Crystal & Symmetry & Functional & Remark & Result \\
\hline
Ta4Co3 & P6/mmm & HSE06 & doubtful: it includes the strain energy of another functional's geometry & formation enthalpy 0.11 eV per atom \\
rhombohedral KLaSSe & R3m & r²SCAN & without LO-TO splitting & maximum zone-center phonon frequency (no LO-TO splitting) 221 cm^-1 \\